1. Bi2SSe2 in Pnma, (010)-oriented surface, 6.1 Å slab: DFT (PBEsol) ionization energy 5.0 eV